Calculated properties

Task: estimate the DFT (LDA) result for LiMgPtSn (F-43m).
Answer: DOS near EF (about ±0.2 eV) 0.264 states/eV per atom and Fermi-surface average of vF 9.881 10⁵ m/s

Q: What does hybrid DFT (HSE06) give for B5N2P2As (I-4m2) (-3% uniaxial strain along [001], other dimensions held)?
A: The theoretical Eg is 0.91 eV.

Task: estimate the HSE06+D3(BJ) result for TiF (R-3m) (biaxially strained by +1% in the (0001) plane).
Answer: theoretical Eg 0.00 eV

Q: What does PET-OMAD-S (machine-learned potential) give for Cd3Pt4Li (I4/mmm) (at the lattice parameters of Cd3Pt4In) (remark: without LO-TO splitting)?
A: The highest Γ-point phonon frequency is 322 1/cm.

Q: What does hybrid DFT (HSE06) give for CuGa3Bi2Se2 (P-4m2)?
A: The heat of formation is -0.26 eV/atom.

Q: What does DFT (r2SCAN) give for AgGaBr4 (C2)?
A: The maximum zone-centre phonon frequency ω_max of the modelled cell is 276.7 1/cm.

Q: What does DFT (r2SCAN) give for Hf2ZrVN4 (P3m1) (at the lattice parameters of Hf2ZrTaN4)?
A: The ⟨dNN⟩ is 2.236 angstrom and the average nearest-neighbor distance at the 6-coordinate V site is 2.186 angstrom.

Task: estimate the DFT (PBEsol) result for HgZnCdSe3 (Cc) (+1% uniaxial strain along [010]).
Answer: E_strained − E_unstrained 0.424 meV atom⁻¹ and uniaxial normal stress (compression negative) 0.517 GPa